First-principles data

- amorphous SiO₂ with 4.1×10¹⁴ OH/cm², reaction O-H* + Ru(chd)(CO)3 → O-Ru(CO)3(chd·H)* (Ru(chd)(CO)3 = tricarbonyl(1,3-cyclohexadiene)ruthenium) at a full inhibitor layer of bis(dimethylamino)dimethylsilane (bound by SiMe2(NMe2)2 + H* → SiC4H12N* + C2H7N; 2.1 per nm²), 1.45 nm² cell, gas at 10 Pa: transition-state theory on optB88-vdW//r2SCAN+rVV10 (remark: not checked against measurements; from a constrained structure, not a true saddle; one patch of a glass that a learned potential made; the final products' energy is unknown; the slab has a lower form; with estimated vibrations) log10 of net reaction events per site per second at 150 °C, disregarding competing reactions -43.6, log10 of net reaction events per site per second at 250 °C, disregarding competing reactions -35.6, log10 of net reaction events per site per second at 350 °C, disregarding competing reactions -30.2
- a-Si₃N₄ slab terminated by NH₂ (4.3 nm⁻²) and NH (4.3 nm⁻²), reaction NH2* + FC6H4NH2 → C6H5FN* + NH3, 1.16 nm² cell, gas at 10 Pa: transition-state theory on ωB97M-V//r2SCAN+rVV10 (remark: r2SCAN+rVV10 missed its lab check on sticking probabilities; its edge-sharing tetrahedra may be unusually reactive; one patch of a glass that a learned potential made; the adsorbed and transition states count from slightly different forms of the surface; the slab has a lower form; with estimated vibrations) log10 of net reaction events per site per second at 150 °C, disregarding competing reactions -14.0, log10 of net reaction events per site per second at 250 °C, disregarding competing reactions -11.6, log10 of net reaction events per site per second at 350 °C, disregarding competing reactions -10.0, log10 of net reaction events per site per second at 450 °C, disregarding competing reactions -8.8
- amorphous Al₂O₃ with 7.2×10¹⁴ OH/cm², reaction C10H23OSi* + H* → C10H24OSi at a full inhibitor layer of (dimethylamino)dimethyl(octyl)silane (bound by SiMe2(nOct)(NMe2) + H* → SiC10H23* + C2H7N; 2.7 per nm²), 1.11 nm² cell: transition-state theory on r2SCAN+rVV10 (remark: this method missed its lab check on layers' densities and losses; crowded by its periodic images; one patch of a glass that a learned potential made; the loss may only thin the layer; the slab has a lower form) log10 of net reaction events per site per second at 150 °C, disregarding competing reactions -0.6, log10 of net reaction events per site per second at 250 °C, disregarding competing reactions 3.6, log10 of net reaction events per site per second at 350 °C, disregarding competing reactions 6.4, log10 of net reaction events per site per second at 450 °C, disregarding competing reactions 8.4
- hydroxylated monoclinic ZrO2(-111), with 4.5 bridging OH per nm², carrying the product of O-H* + MoO2Cl2 → O-MoO2Cl* + HCl, reaction MoO2Cl* + H2 → MoHO2* + HCl, 1.33 nm² cell, gas at 10 Pa: transition-state theory on rev-vdW-DF2//r2SCAN+rVV10 (remark: not checked against measurements; the precursor's own reaction is doubtful) log10 of net reaction events per site per second at 150 °C, disregarding competing reactions -16.1, log10 of net reaction events per site per second at 250 °C, disregarding competing reactions -12.5, log10 of net reaction events per site per second at 350 °C, disregarding competing reactions -10.1, log10 of net reaction events per site per second at 450 °C, disregarding competing reactions -8.3
- bare TiN(100) surface, reaction ZnEt2 → ZnEt* + Et* (ZnEt2 = diethylzinc), 1.16 nm² cell, gas at 10 Pa: transition-state theory on optB88-vdW//r2SCAN+rVV10 (remark: r2SCAN+rVV10 missed its lab check on sticking probabilities; the product can fall back, so it assumes a further step that takes 1 s; with estimated vibrations) log10 of net reaction events per site per second at 150 °C, disregarding competing reactions -8.1, log10 of net reaction events per site per second at 250 °C, disregarding competing reactions -9.1, log10 of net reaction events per site per second at 350 °C, disregarding competing reactions -9.8, log10 of net reaction events per site per second at 450 °C, disregarding competing reactions -10.3
- amorphous HfO₂ with 6.7×10¹⁴ OH/cm², reaction [C5H7O2]* + HfCp2Me2 → Me* + [C5H7O2]Hf(C5H5)2Me* (HfCp2Me2 = bis(cyclopentadienyl)dimethylhafnium) at a full inhibitor layer of acetylacetone (enol) (bound by Hacac + OH* → C5H7O2* + H2O; 3.3 per nm²), less one molecule per cell,, 1.19 nm² cell, gas at 10 Pa: transition-state theory on optB88-vdW//r2SCAN+rVV10 (remark: not checked against measurements; a product has no bond to the surface, and might desorb; an unconfirmed saddle; one patch of a glass that a learned potential made; the product can fall back, so it assumes a further step that takes 1 s; with estimated vibrations) log10 of net reaction events per site per second at 150 °C, disregarding competing reactions -14.0, log10 of net reaction events per site per second at 250 °C, disregarding competing reactions -14.3, log10 of net reaction events per site per second at 350 °C, disregarding competing reactions -14.5
- Mo(110) (clean surface), reaction MoO2Cl2 → MoO2Cl2* (between the inhibitors) at a full inhibitor layer of butylamine (bound by BuNH2 → C4H10N* + ½ H2; 5.9 per nm²), less one molecule per cell,, 1.54 nm² cell, gas at 10 Pa: transition-state theory on r2SCAN+rVV10 (remark: not checked against measurements; from a constrained structure, not a true saddle; the adsorbed precursor is ionized, so this holds only at about one per cell; the inhibitors move aside, over an unknown barrier; the top may be a constrained point on the way into the layer; with estimated vibrations) log10 of net reaction events per site per second at 250 °C, disregarding competing reactions -3.3, log10 of net reaction events per site per second at 400 °C, disregarding competing reactions -2.6, log10 of net reaction events per site per second at 550 °C, disregarding competing reactions -2.2
- W(110) (clean surface), reaction PhCOOH → C7H5O2* + H* (by O-H scission; PhCOOH = benzoic acid), 1.13 nm² cell, gas at 10 Pa: transition-state theory on rev-vdW-DF2//r2SCAN+rVV10 (remark: this method missed its lab check on sticking probabilities) log10 of net reaction events per site per second at 150 °C, disregarding competing reactions 4.4, log10 of net reaction events per site per second at 250 °C, disregarding competing reactions 4.3, log10 of net reaction events per site per second at 350 °C, disregarding competing reactions 4.3, log10 of net reaction events per site per second at 450 °C, disregarding competing reactions 4.2